First-principles data

r2SCAN on r2SCAN+rVV10 geometries gives a C atom (bonded to 3 C) of intact adsorbed benzaldehyde on TiN(111), with a full layer of O in the places of the next N, and H on one O in three (coverage 1.08 per nm²) (remark: an idealized termination; a bond of the surface opens) a ground-state Bader charge of C of 0.02 e, a Bader charge on C in the core-hole state, including the charge of the hole of -1.24 e and a change in adsorbate Bader electron population from the ground state to the core-hole state (overestimates electron transfer) of 0.66.

r2SCAN on r2SCAN+rVV10 geometries gives a C atom (bonded to 3 H and C) of intact adsorbed RuCpEt(CO)2 on bare Mo(110) (coverage 0.89 per nm²) a ground-state Bader charge of C of 0.02 e, a Bader charge on C in the core-hole state, including the charge of the hole of -1.12 e and a change in adsorbate Bader electron population from the ground state to the core-hole state (overestimates electron transfer) of 0.61.

r2SCAN on r2SCAN+rVV10 geometries predicts that a C atom (in C10H14InO4; bonded to 3 H and C; one of 4 alike) of the adsorbed product of the step O-H* + In(acac)3 → O-In(acac)2* + Hacac on OH-terminated amorphous InGaZnO4 (6.9 OH nm⁻²) (adsorbed at an areal density of 0.86/nm²) (remark: one small patch, and a learned potential made the glass; the surface is metastable, as it has a lower form; the product may have lower forms) has a ground-state Bader charge of C of -0.01 e, a Bader charge on C in the core-hole state, including the charge of the hole of -1.13 e, a change in adsorbate Bader electron population from the ground state to the core-hole state (overestimates electron transfer) of 0.11 and a range (max − min) of C 1s shifts over like atoms in the initial-state approximation of 0.33 eV.

r2SCAN on r2SCAN+rVV10 geometries predicts that a C atom (in C6H18N3Sn; bonded to 3 H and N; C-N 1.47 Å; one of 5 alike) of reacted Sn(NMe2)4 (split into C6H18N3Sn (on Ru) and C2H6N (on Ru)) on O-precovered Ru(0001) (0.25 ML, hcp sites, 2×2) (adsorbed at an areal density of 0.99/nm²) (remark: other products may be lower) has a ground-state Bader charge of C of 0.27 e, a Bader charge on C in the core-hole state, including the charge of the hole of -0.81 e, a change in adsorbate Bader electron population from the ground state to the core-hole state (overestimates electron transfer) of 0.57 and a range (max − min) of C 1s shifts over like atoms in the initial-state approximation of 0.26 eV.

r2SCAN on r2SCAN+rVV10 geometries gives a C atom (bonded to 3 H and C) of intact adsorbed Pt(MeCp)Me3 on bare TiSi2 (001) substrate (C54 phase) (adsorbed at an areal density of 0.64/nm²) (remark: the thin slab distorts; the surface is metastable, as it has a lower form; partly dissociated, with a bond stretched by over 18%; at best metastable, as a reacted form is lower) a ground-state Bader charge of C of 0.02 e, a Bader charge on C in the core-hole state, including the charge of the hole of -1.17 e and a change in adsorbate Bader electron population from the ground state to the core-hole state (overestimates electron transfer) of 0.61.

r2SCAN on r2SCAN+rVV10 geometries predicts that a C atom (bonded to H, 2 C and Ru, and to Ir of the surface) of intact adsorbed Ru(EtCp)2 on Ir(111), with a quarter layer of O in fcc hollows (2×2) (coverage 0.98 per nm²) (remark: partly dissociated, with a bond stretched by over 18%) has a ground-state Bader charge of C of -0.21 e, a Bader charge on C in the core-hole state, including the charge of the hole of -1.03 e and a change in adsorbate Bader electron population from the ground state to the core-hole state (overestimates electron transfer) of 0.65.

r2SCAN on r2SCAN+rVV10 geometries predicts that a C atom (in C4H11O2Si; bonded to 3 H and O) of the adsorbed product of the step O-Si(nPr)(OMe)2* + H2O → O-Si(nPr)(OH)(OMe)* + MeOH (earlier: Si(nPr)(OMe)3 binds at O-H and loses OMe as MeOH) on OH-terminated amorphous SiO2 (4.1 OH nm⁻²) (adsorbed at an areal density of 0.69/nm²) (remark: one small patch, and a learned potential made the glass; the surface is metastable, as it has a lower form; the product may have lower forms) has a ground-state Bader charge of C of 0.51 e, a Bader charge on C in the core-hole state, including the charge of the hole of -0.56 e and a change in adsorbate Bader electron population from the ground state to the core-hole state (overestimates electron transfer) of 0.06.

r2SCAN on r2SCAN+rVV10 geometries predicts that a C atom (bonded to 3 H and C) of intact adsorbed Si(nPr)(OMe)3 on pristine copper (111) substrate (adsorbed at an areal density of 0.67/nm²) (remark: the hole is probably overscreened in this small cell) has a Bader charge on C in the core-hole state, including the charge of the hole of -1.10 e and a change in adsorbate Bader electron population from the ground state to the core-hole state (overestimates electron transfer) of 0.25.

r2SCAN on r2SCAN+rVV10 geometries predicts that a C atom (bonded to H and 2 C; one of 5 alike) of intact adsorbed aniline on bare α-Al2O3(0001) (coverage 0.73 per nm²) has a ground-state Bader charge of C of -0.30 e, a Bader charge on C in the core-hole state, including the charge of the hole of -1.37 e, a change in adsorbate Bader electron population from the ground state to the core-hole state (overestimates electron transfer) of 0.14 and a range (max − min) of C 1s shifts over like atoms in the initial-state approximation of 0.18 eV.

r2SCAN on r2SCAN+rVV10 geometries gives a C atom (in CH3Zn; bonded to 3 H and Zn, and to Ni of the surface) of reacted ZnMe2 (split into CH3Zn (on Ni and Si) and CH3 (on Si)) on bare NiSi(010), in the setting Pnma, whose b is the shortest axis (coverage 0.89 per nm²) (remark: the thin slab distorts; the surface is metastable, as it has a lower form; other products may be lower) a ground-state Bader charge of C of -0.40 e, a Bader charge on C in the core-hole state, including the charge of the hole of -1.22 e and a change in adsorbate Bader electron population from the ground state to the core-hole state (overestimates electron transfer) of 0.64.

r2SCAN on r2SCAN+rVV10 geometries gives a C atom (in C2H7GaN; bonded to 3 H and C) of the adsorbed product of the step N-GaEt2* + NH3 → N-GaEt(NH2)* + C2H6 (earlier: GaEt3 binds at N-H and loses Et as C2H6) on β-Si3N4(0001) with 6.0 NH2 and 6.0 NH per nm² (coverage 0.67 per nm²) (remark: the product may have lower forms) a ground-state Bader charge of C of 0.04 e, a Bader charge on C in the core-hole state, including the charge of the hole of -1.10 e and a change in adsorbate Bader electron population from the ground state to the core-hole state (overestimates electron transfer) of 0.14.

r2SCAN on r2SCAN+rVV10 geometries predicts that a C atom (bonded to 2 O, and to O and Hf of the surface) of intact adsorbed CO2 on monoclinic HfO2(-111) hydroxylated to 2.3 bridged and 2.3 terminal OH groups/nm² (adsorbed at an areal density of 0.76/nm²) (remark: at best metastable, as a reacted form is lower) has a ground-state Bader charge of C of 2.28 e.

r2SCAN on r2SCAN+rVV10 geometries gives a C atom (bonded to 3 H and C; one of 2 alike) of intact adsorbed ZnEt2 on clean (110) surface of RuAl (adsorbed at an areal density of 1.00/nm²) (remark: at best metastable, as a reacted form is lower) a ground-state Bader charge of C of 0.02 e, a Bader charge on C in the core-hole state, including the charge of the hole of -1.05 e and a change in adsorbate Bader electron population from the ground state to the core-hole state (overestimates electron transfer) of 0.51.

DFT-r2SCAN predicts that O_i-C_Si in 4H-SiC (4H polytype, charge 0, on the Si site with 4 C at 1.88 to 1.89 Å and the C site with 4 Si at 1.88 to 1.90 Å, atom: C with 4 C at 1.56 to 1.70 Å, part of the defect) has a ground-state Bader charge of C of 0.08 e.

r2SCAN on r2SCAN+rVV10 geometries gives a C atom (bonded to O and S, and to Si of the surface) of intact adsorbed COS on bare Si(100), with buckled dimers (p(2×2)) (coverage 0.85 per nm²) (remark: partly dissociated, with a bond stretched by over 18%) a ground-state Bader charge of C of 0.47 e.

r2SCAN on r2SCAN+rVV10 geometries gives a C atom (bonded to 3 H and C; one of 2 alike) of gaseous methoxo(methyl)bis(methylcyclopentadienyl)zirconium (Zr(MeCp)2Me(OMe)) (molecule in isolation) a ground-state Bader charge of C of 0.11 e, a Bader charge on C in the core-hole state, including the charge of the hole of -1.11 e and a range (max − min) of C 1s shifts over like atoms in the initial-state approximation of 0.07 eV.

r2SCAN on r2SCAN+rVV10 geometries predicts that a C atom (in C4H12NSi; bonded to 3 H and Si; one of 2 alike) of reacted SiMe2(NMe2)2 (split into C4H12NSi (on Ge and Si) and C2H6N (on Si)) on Si0.5Ge0.5(100)-p(2×2) (clean, asymmetric-dimer model) (adsorbed at an areal density of 0.82/nm²) (remark: one random arrangement of the alloy; other products may be lower) has a ground-state Bader charge of C of -0.69 e, a Bader charge on C in the core-hole state, including the charge of the hole of -1.40 e, a change in adsorbate Bader electron population from the ground state to the core-hole state (overestimates electron transfer) of 0.38 and a range (max − min) of C 1s shifts over like atoms in the initial-state approximation of 0.05 eV.

DFT-r2SCAN gives a pair of carbon and nitrogen interstitials in CuAl2 (I4/mcm, No. 140) (θ phase, 96-site supercell, C–N distance 4.95 Å, no common host neighbours, C coordinated by 4 Al and N by 4 Al) (remark: leaves out electrons at density maxima between the atoms) a QTAIM atomic charge q(C) of -2.62 e and a QTAIM atomic charge q(N) of -2.41 e.